Simulation summary

SrMg4Ga in Cmcm, orthorhombic / r²SCAN / maximum ρλ over the transport axes 24.5 ×10⁻¹⁶ Ω m²
TaV2B6 in P6/mmm, hexagonal / r²SCAN / width of the photon-energy range with hyperbolic dispersion 0.00 eV / average interband contribution to Im(ε) in the 800–2500 nm range 46
NaCuTe2Se4 in I-42m, tetragonal / r2SCAN+rVV10 / E_f -0.3 eV atom⁻¹
Fr2SnI6 in Fm-3m, cubic / r2SCAN+rVV10 / bulk modulus B 14 GPa
K2TlCrCl8 in P2/m, monoclinic / r2SCAN+U+rVV10 shifted to the HSE06 gap / n (λ = 589 nm, E at 31° to a) 1.81 / refractive index along the b axis at 589 nm 1.92 / index of refraction at 589 nm for light polarized 32° from the c-axis 1.92
RbBS2 in R-3c, rhombohedral / r2SCAN+rVV10 shifted to the HSE06 gap / refractive index for 589 nm light polarised normal to the c axis 2.09 / refractive index nc at 589 nm 1.71
AuSbTe in P3m1, trigonal / r2SCAN+rVV10 / maximum ρλ over the transport axes 13.4 ×10⁻¹⁶ Ω m²
La5Fe3In2 in I213, cubic / r²SCAN / number of 5s electrons per indium atom in filled states 1.2 / occupied In 5s band center relative to the Fermi level -5.71 eV / number of 5p electrons per indium atom in filled states 2.3 / occupied In 5p band center relative to the Fermi level -1.80 eV
D03 PrMg3 / r²SCAN / praseodymium 5d density of states at the Fermi energy per eV per praseodymium atom 1.07
ScAg8 in I4/mmm, tetragonal / r²SCAN / average volume per atom 18 Å^3/atom
LaPtAlGe in Cmcm, orthorhombic / r²SCAN (remark: metallic, and in good metals electrons carry most of the heat) / bulk/shear modulus ratio 2.99 / longitudinal sound velocity vL 4.20 km/s / transverse wave speed cT 2.02 km/s / Debye sound velocity vD 2.27 km/s / T_Debye 245 K / κ_min 0.60 W m⁻¹ K⁻¹
Ni7Al12 in P-1 / r²SCAN / average net Bader charge per Ni atom -2.63 e / average net Bader charge per Al atom 1.53 e
In7Te in Fm-3m / r²SCAN / DOS at the Fermi level (SOC included) 0.38 per eV per atom
Au3NbTe2Se2 in Cmm2 / HSE / calculated energy gap 1.5 eV
La2Pd3Sn4Ge in P-4m2 / r²SCAN / interband ε2 at 0.5 eV 81 / interband ε2 at 0.75 eV 37 / interband ε2 at 1 eV 32 / interband ε2 at 1.25 eV 24 / interband ε2 at 1.5 eV 23 / interband ε2 at 2 eV 17
C10H18N8S2 in C2/c, monoclinic / r2SCAN+rVV10 / energy separation ΔE to the next valence band 0.00 eV